First-principles data

r2SCAN meta-GGA predicts that YMgIrPd (#216) has an imaginary part of the dielectric constant due to interband transitions at 3 eV of 6.4 and an imaginary part of the dielectric constant due to interband transitions at 5 eV of 6.8.
r2SCAN meta-GGA predicts that Ti3PdN (#221) has a mean Bader atomic volume of titanium of 10.2 Å3, a mean Bader atomic volume of palladium of 26.6 Å3 and a mean Bader atomic volume of nitrogen of 11.2 Å3.